Computed values

We ran DFT-HSE06 on O vacancy with added F near the amorphous Al<sub>2</sub>O<sub>3</sub>/amorphous InGaZnO<sub>4</sub> interface (0.7 Å into the amorphous InGaZnO4 from interface 2) (remark: one site in one model; a lower structure may be missing; not checked against measurements) and found that its binding energy of F relative to interstitial F at 6.3 Å into the amorphous InGaZnO<sub>4</sub>, positive for bound, E<sub>F</sub> at the a-InGaZnO<sub>4</sub> VBM is -0.45 eV and its E<sub>B</sub>, positive when bound, relative to interstitial F 6.3 Å deep in amorphous InGaZnO<sub>4</sub>, E<sub>F</sub> at the centre of the amorphous InGaZnO<sub>4</sub> gap is 2.17 eV.